Calculated properties

Calculations on B2H6 adsorbate on NH2/NH-terminated β-Si3N4(0001) (6.0 NH2 nm⁻², 6.0 NH nm⁻²) (molecularly adsorbed at 0.67 per nm²) with r²SCAN+rVV10 yield a shortest nonbonded B···N distance between adsorbate B and surface N of 3.16 angstrom and a largest Δr(B–H) upon adsorption of 0.004 angstrom.